Computed values

BiMg2ScO6 (R3, No. 146); DFT-HSE06; computed VBM–CBM gap 3.28 eV
LiLaO(O2) (P2_1/c, No. 14); DFT-r2SCAN; average volume per atom 13.1 Å^3/atom
LiCuO2 (P-4m2); r2SCAN+U+rVV10; rigidity modulus 49 GPa; E 123 GPa
Ba5BiMo4O8F21 (P1, No. 1); DFT-r2SCAN; formation enthalpy -3.15 eV atom⁻¹
Ir3Cu3Ga8 (R-3m, No. 166), spin-unpolarized; DFT-r2SCAN; formation enthalpy -0.24 eV atom⁻¹
LuFeCo (Imma); DFT-r2SCAN; bulk elastic modulus 120 GPa
Hf11MoN16 (P-4); r2SCANh; computed VBM–CBM gap 0.68 eV
Ga2Si3O9 (P-1, No. 2), start: r²SCAN, carriers: electrons; G0W0@r2SCAN, with spin-orbit coupling where it matters, averaged at 300 K, over all directions; average electron effective mass (G0W0) 0.39 m₀
NbCoSi (Pnma, No. 62), (101)-oriented surface; RPBE (remark: on (101), next to Co, Nb and Si); RPBE energy of N2 fragments coadsorbed on neighboring sites -1.02 eV
CsVTeO6 (Ima2, No. 46); DFT-r2SCAN; formation enthalpy -1.89 eV atom⁻¹
Cu3O4 (C2/c, No. 15); r2SCAN+U+rVV10; bulk elastic modulus 80 GPa
ThRu2Si2 (I4/mmm, No. 139); r2SCAN+rVV10; average volume per atom 17.1 Å^3/atom